Compound	Space group	Case	Method	Remark	DOS near EF (about ±0.4 eV) [states/eV per atom]
Nb₅Se₄	I4/m	Ta replacing Nb (12-fold site), 1 out of 15	HSE06 hybrid DFT	doubtful: the average over energy may be far from the value at the Fermi level itself, and can even change the other way	0.404